First-principles data

| formula | system | functional | remark | mean effective coordination number of Ge | mean bond length of Ge [Å] | mean Bader charge of Ge [e] | mean change in the bond vectors far from the dopants [Å] |
|---|---|---|---|---|---|---|---|
| a free-standing (111) film of 6 cation layers cut from polar orthorhombic (Pca21) Hf0.5Zr0.5O2 | polar axis c, Hf and Zr in alternate planes, with 1 × (OH⁻ added on the positive face and H⁺ added on the negative face), doped with 1 Ge for Hf per 45 Å² cell, dopants in the middle layers | r²SCAN+rVV10 | not checked against measurements | 5.4 | 1.920 | 2.48 | 0.01 |